RPBE on rescaled PBEsol geometries predicts that the step along [-12-10] on the (10-10) surface of cobalt in P63/mmc, no. 194 (1 ML high, unreconstructed) (remark: the same calculation in r2SCAN+rVV10 missed its lab check) has a formation energy per unit step length extrapolated to the non-interacting step limit from terrace widths between 7.9 and 15.8 Å of 106.1 meV/Å.